Calculated properties

PBEsol predicts that HfRhP (Pnma) (-1.5% biaxial strain in the (001) plane) has a N(E) within ~0.4 eV of E$_{F}$ of 0.218 states/eV per atom, a strain-induced change in total energy of 8.740 meV per atom and a mean in-plane stress σ$_{∥}$ (positive = tensile) of -6.446 GPa. HSE06 predicts that Sc$_{2}$V$_{3}$Fe (P6$_{3}$/mmc) has a N(E) within ~0.4 eV of E$_{F}$ of 1.047 states/eV per atom. PBEsol predicts that W$_{2}$Mo$_{2}$CrN$_{5}$ (P$\bar{6}$m2) (P3m1 order with 18% unlike pairs) has a N(E) within ~0.4 eV of E$_{F}$ of 0.612 states/eV per atom and an E − E(P3m1 order, 9% unlike pairs) of 7.426 meV per atom. v2-sregTM gives CrZn$_{6}$Ga$_{6}$ (C2/m) a N(E) within ~0.4 eV of E$_{F}$ of 0.387 states/eV per atom, a DOS spin polarization near E$_{F}$ of -8.98 % and a maximum site-projected spin moment of 2.849 μ_B. r2SCAN gives Zr$_{6}$IrBiSb (P$\bar{6}$2m) a N(E) within ~0.4 eV of E$_{F}$ of 0.737 states/eV per atom and an E − E(P$\bar{6}$ ordering) of 0.342 meV per atom. PBEsol gives TiV$_{3}$Rh$_{12}$ (Im$\bar{3}$m) a N(E) within ~0.4 eV of E$_{F}$ of 0.723 states/eV per atom. r2SCAN gives ZrMoSi (Pnma) a N(E) within ~0.4 eV of E$_{F}$ of 0.435 states/eV per atom. HSE12+SOC gives Zn$_{2}$SbTi$_{3}$O$_{8}$ (R$\bar{3}$m) (+1% biaxial strain in the (10-10) plane) a N(E) within ~0.4 eV of E$_{F}$ of 0.160 states/eV per atom. HISS predicts that V6MnCo (Cmmm) (Cmmm order) has a N(E) within ~0.4 eV of E$_{F}$ of 0.690 states/eV per atom. r2SCAN gives NbWSe$_{2}$Te$_{2}$ (P3m1) (+0.5% biaxial strain in the (0001) plane) (remark: doubtful: the average over energy may be far from the value at the Fermi level itself, and can even change the other way) a N(E) within ~0.4 eV of E$_{F}$ of 0.439 states/eV per atom. LAK predicts that C14 Laves phase TaCo$_{2}$ has a N(E) within ~0.4 eV of E$_{F}$ of 1.250 states/eV per atom. r2SCAN gives FePd$_{3}$ (P4/mmm) a N(E) within ~0.4 eV of E$_{F}$ of 0.844 states/eV per atom, a maximum site-projected spin moment of 3.612 μ_B and a local orbital moment on the most magnetic species of 0.052 μ_B. When FePd3 (Cu3Au type, Pm-3m) is measured, the ordered moment is 2.7 μB (for Fe). LDA predicts that TaNbB$_{4}$ (Cmmm) has a N(E) within ~0.4 eV of E$_{F}$ of 0.319 states/eV per atom. PBEsol gives Rh$_{2}$ZnNiBi$_{8}$ (I4/mmm) a N(E) within ~0.4 eV of E$_{F}$ of 0.384 states/eV per atom, a Voigt–Reuss–Hill shear modulus of 23.19 GPa, a polycrystalline Young's modulus (Hill) of 63.57 GPa, a C$_{11}$ of 142.6 GPa, a C$_{12}$ of 55.82 GPa and a C$_{13}$ of 50.35 GPa. BEEF-vdW predicts that Lu$_{9}$Al$_{3}$O$_{2}$ (P$\bar{3}$m1) has a N(E) within ~0.4 eV of E$_{F}$ of 0.709 states/eV per atom. r2SCAN gives FeCoAl$_{4}$O$_{8}$ (F$\bar{4}$3m) (remark: not the ground state) a N(E) within ~0.4 eV of E$_{F}$ of 0.237 states/eV per atom, a DOS spin polarization near E$_{F}$ of -100 % and a maximum site-projected spin moment of 3.389 μ_B.